DFT (PBEsol) predicts that an In dopant on a W site (InW) in D019 WCo₃ (sublattice concentration 1/6) has a density of states within about 0.4 eV of the Fermi level of 1.031 states/eV per atom, a net spin moment of the cell of 0.001 μB and a largest spin moment on one atom of 0.000 μB.
r2SCAN meta-GGA gives monoclinic Ge₆SiC (Cm) a density of states within about 0.2 eV of the Fermi level of 0.064 states/eV per atom.
DFT (PBEsol) predicts that the (010) facet of monoclinic Pb₃SnSe₄ (C2/m) (6.4 Å thin film) has a work function of 3.99 eV.
DFT (PBEsol) gives a Si dopant on an As site (SiAs) (site 1 of 2) in rhombohedral Ga₅N₂As₂Sb (R3m) (sublattice concentration 1/8) a substitution energy of 0.86 eV.
HSE06 hybrid DFT predicts that the (110) facet of rutile vanadium dioxide (12.8 Å thin film) (remark: doubtful) has an electron affinity of 6.39 eV.
vdW-DF3-opt1 predicts that the (11-20) surface of Ti2InN (R3m) (9.1 Å film) has a work function of 3.69 eV.
BEEF-vdW predicts that the (100) facet of monoclinic ordered AlP₀.₄As₀.₆ (C2) (13.3 Å thin film) (remark: doubtful: it includes the strain energy of another functional's geometry) has a surface energy of 1.56 J/m2.
DFT (PBEsol) predicts that monoclinic MnAsSe (P2₁/c) has a volume of 15.9 Å³/atom.